Q: What does DFT (LDA) give for a neutral interstitial Cu atom in GaAl2P2As (space group Cm) (36-atom cell, μi = μi(pure element)) (remark: doubtful: it includes the strain energy of another functional's geometry)?
A: The ΔEf is 1.70 eV.

Task: estimate the DFT-PBEsol result for the (100) surface of TiTa2NbC4 (space group I-4m2) (11.0 Å film).
Answer: work function φ 3.70 eV

Q: What does DFT-HSE06 give for Ga3Al2N2SbP2 (space group Cm) (remark: doubtful: it includes the strain energy of another functional's geometry)?
A: The mixing enthalpy with respect to Cm Ga3Al2N2P3 and Cm Ga3Al2N2Sb3 is 25.25 meV per atom.

Q: What does SevenNet-0 (machine-learned potential) give for a Br atom occupying a F lattice site (next to 1 Ga) in MgAg2GaF7 (space group Imma) (substitution level 1/28)?
A: The energy of substitution is 1.87 eV.

Q: What does DFT-r2SCAN give for a neutral Sb vacancy in Pd5Cu2Sb (space group C2/m) (32-atom cell)?
A: The average outward movement of the atoms coordinating the defect site is -0.026 Å and the maximum displacement of a host atom from its unrelaxed position is 0.047 Å.

Task: estimate the r²SCAN+rVV10+SOC result for a Pb atom occupying a Ta lattice site (13-fold site) in Ta2Se (space group P4/nmm) (substitution level 1/16).
Answer: mean density of states in a window of roughly ±0.4 eV centred on EF 0.456 states/eV per atom

Q: What does DFT-r2SCAN give for In substituting for Ti in B11 TiAg (space group P4/nmm) (1 in 16)?
A: The mean density of states in a window of roughly ±0.4 eV centred on EF is 0.522 states/eV per atom.

Q: What does DFT-r2SCAN give for the (11-20) surface plane of AuAgCuIn (space group P3m1) (6.0 Å slab) (remark: doubtful)?
A: The mean density of states in a window of roughly ±0.2 eV centred on EF is 0.334 states/eV per atom.

Q: What does SevenNet-l3i5 (machine-learned potential) give for a Bi atom occupying a Nb lattice site (6-fold site) in Ba5Nb4O15 (space group P-3m1) (substitution level 1/4)?
A: The energy of substitution is 6.79 eV.

Q: What does DFT-PBEsol give for a neutral interstitial B atom in Ag7Cu2 (space group C2/m) (36 atoms per supercell)?
A: The mean density of states in a window of roughly ±0.4 eV centred on EF is 0.271 states/eV per atom.

Q: What does HSEsol give for the (010) surface plane of Cs2CaClI3 (space group Immm) (6.0 Å slab)?
A: The calculated electronic band gap is 5.01 eV.

Task: estimate the DFT-PBEsol result for the (100) surface of CrCuAl (space group P4/nmm) (8.8 Å film).
Answer: surface energy γ 2.51 J/m²